Simulation summary

| compound | case | theory | remark | result |
|---|---|---|---|---|
| a-SiO<sub>2</sub> with a surface OH coverage of 4.1 per nm² | reaction O-H* + HfCl4 → O-HfCl3* + HCl at a full inhibitor layer of (tert-butyl)(dimethylamino)dimethylsilane (bound by SiMe2(tBu)(NMe2) + H* → SiC6H15* + C2H7N; 2.1 per nm²), less one molecule per cell,, surface cell area 1.45 nm², p = 10 Pa | transition-state theory on optB88-vdW//r2SCAN+rVV10 | not checked against measurements; one patch of a glass that a learned potential made; the slab has a lower form; with estimated vibrations | Arrhenius activation energy of the reaction from the adsorbed state at 250 °C 0.54 eV; log10 of the rate constant from the adsorbed state in s⁻¹ at 250 °C 7.9; log10 of the backward rate constant (s⁻¹) at 250 °C 11.3; log10 γ (γ = reaction probability per collision) at 250 °C 0.0 |
| clean TiN(100) | reaction MoCl5 → MoCl4* + Cl* at a full inhibitor layer of benzenethiol (bound by PhSH → C6H5S* + ½ H2; 2.8 per nm²), surface cell area 1.78 nm², p = 10 Pa | transition-state theory on optB88-vdW//r2SCAN+rVV10 | not checked against measurements; a lower path may exist; from a constrained structure, not a true saddle; the inhibitors move aside, over an unknown barrier; the rate leaves out the wait in a deeper state, so may be far too fast; the top may be a constrained point on the way into the layer; with estimated vibrations | Arrhenius activation energy of the reaction from the adsorbed state at 400 °C 2.09 eV; log10 of the rate constant from the adsorbed state in s⁻¹ at 400 °C -1.1; log10 of the backward rate constant (s⁻¹) at 400 °C -1.3; log10 γ (γ = reaction probability per collision) at 400 °C -0.4 |
| clean a-HfO<sub>2</sub> surface | reaction Hf(NMe2)4 → Hf(NMe2)3* + NMe2* (Hf(NMe2)4 = tetrakis(dimethylamido)hafnium) at a full inhibitor layer of butanethiol (bound by BuSH → C4H9S* + H*; 0.8 per nm²), surface cell area 1.19 nm², p = 10 Pa | transition-state theory on optB88-vdW//r2SCAN+rVV10 | not checked against measurements; an unconfirmed saddle; one patch of a glass that a learned potential made; with estimated vibrations | Arrhenius activation energy of the reaction from the adsorbed state at 250 °C 1.17 eV; log10 of the rate constant from the adsorbed state in s⁻¹ at 250 °C 1.9; log10 of the backward rate constant (s⁻¹) at 250 °C 9.1; log10 of the forward turnover frequency in s⁻¹ at 250 °C, neglecting the reverse reaction 1.9 |
| clean (0001) facet of Ru | reaction CoCp2 → C10H9Co* + H* (by C-H scission; CoCp2 = bis(cyclopentadienyl)cobalt) at a full inhibitor layer of acetylacetone (enol) (bound by Hacac → C5H7O2* + ½ H2; 2.5 per nm²), less one molecule per cell,, surface cell area 1.57 nm², p = 10 Pa | transition-state theory on optB88-vdW//r2SCAN+rVV10 | not checked against measurements; with estimated vibrations | Arrhenius activation energy of the reaction from the adsorbed state at 250 °C 0.15 eV; log10 of the rate constant from the adsorbed state in s⁻¹ at 250 °C 10.3; log10 of the backward rate constant (s⁻¹) at 250 °C 10.5; log10 γ (γ = reaction probability per collision) at 250 °C 0.0 |
| clean (111) facet of Pt | reaction MoO2(acac)2 → C10H13MoO6* + H* (by C-H scission; MoO2(acac)2 = bis(acetylacetonato)dioxomolybdenum), surface cell area 1.67 nm², p = 10 Pa | transition-state theory on rev-vdW-DF2//r2SCAN+rVV10 | this method missed its lab check on sticking probabilities; its electronic state is in doubt | Arrhenius activation energy of the reaction from the adsorbed state at 250 °C 0.66 eV; log10 of the rate constant from the adsorbed state in s⁻¹ at 250 °C 9.0; log10 of the backward rate constant (s⁻¹) at 250 °C 3.3; log10 γ (γ = reaction probability per collision) at 250 °C 0.0 |
| amorphous Al2O3 with 7.2 F per nm² | reaction F* + MoCl5 → Cl* + MoFCl4, 1.11 nm² cell, gas at 10 Pa | transition-state theory on optB88-vdW//r2SCAN+rVV10 | r2SCAN+rVV10 missed its lab check on sticking probabilities; includes a rearrangement of the surface; one patch of a glass that a learned potential made; other bonds change too; the adsorbed molecule has a nearly broken bond; the slab has a lower form; with estimated vibrations | Arrhenius activation energy of the reaction from the adsorbed state at 250 °C 0.34 eV; log10 of the rate constant from the adsorbed state in s⁻¹ at 250 °C 8.8; log10 of the forward turnover frequency in s⁻¹ at 250 °C, neglecting the reverse reaction 4.1 |
| Mo(110) surface covered by half a monolayer of oxygen on triply coordinated sites in a (2×1) pattern | reaction MoO2Cl2 → MoOCl2* + O* at a full inhibitor layer of butanethiol (bound by BuSH → C4H9S* + ½ H2; 5.0 per nm²), less one molecule per cell,, surface cell area 1.82 nm², p = 10 Pa | transition-state theory on optB88-vdW//r2SCAN+rVV10 | not checked against measurements; from a constrained structure, not a true saddle; the inhibitors move aside, over an unknown barrier; the reference layer relaxed to a lower form; the top may be a constrained point on the way into the layer; with estimated vibrations | Arrhenius activation energy of the reaction from the adsorbed state at 400 °C 0.77 eV; log10 of the rate constant from the adsorbed state in s⁻¹ at 400 °C 6.1; log10 of the backward rate constant (s⁻¹) at 400 °C 2.8; log10 of the forward turnover frequency in s⁻¹ at 400 °C, neglecting the reverse reaction -1.7 |
| H-terminated Si(110) (one H per top-layer Si atom) | reaction Ge2H6 → GeH2(GeH3)* + H* (opening one of the surface's Si-Si bonds), surface cell area 1.25 nm², p = 10 Pa | transition-state theory on rev-vdW-DF2//r2SCAN+rVV10 | this method missed its lab check on sticking probabilities; a higher saddle may lie on the way; other bonds change too | Arrhenius activation energy of the reaction from the adsorbed state at 250 °C 2.19 eV; log10 of the rate constant from the adsorbed state in s⁻¹ at 250 °C -9.2; log10 of the backward rate constant (s⁻¹) at 250 °C 0.1; log10 of the forward turnover frequency in s⁻¹ at 250 °C, neglecting the reverse reaction -18.8 |